Calculated properties

DFT (PBE) gives a cubic intermetallic RhAl₃(111) slab in Pm-3m (4.4 Å film) a density of states within about 0.2 eV of the Fermi level of 0.356 states/eV per atom.
r2SCAN meta-GGA predicts that P_{Sn} in half-Heusler ZrPdSn (1 in 8) has a lattice constant a of 6.320 Å, a mean distance from the doped site to its 4 nearest neighbours of 2.651 Å and a change in volume per atom of -1.758 %.
r²SCAN+rVV10 predicts that a 2D form of monoclinic ordered Sn₀.₅Ge₀.₅SSe in Pm (1 layer) (remark: doubtful) has an ionization energy of 6.09 eV.
DFT (PBEsol) predicts that SnGe in P63mc has a volume of 28.4 Å³ per atom.
HSE06@PBE predicts that a 2D form of rhombohedral BiSbSeTe₂ in R3m (2 layers) (remark: doubtful) has an ionization energy of 5.08 eV.
PBE0@PBE predicts that a 2D form of Mo₃Te₂Se₄ has a computed band gap of 2.44 eV.
PET-OMAD-S+D3(BJ) (machine-learned potential) predicts that an orthorhombic cadmium mercury zinc sulfide CdHgZnS₃(010) slab in Imm2 (4.0 Å film) has a surface energy of 0.53 J/m².
revTPSS predicts that LaZn3PbSi in P63/mmc (remark: doubtful) has a density of states within about 0.4 eV of the Fermi level of 0.452 states/eV per atom.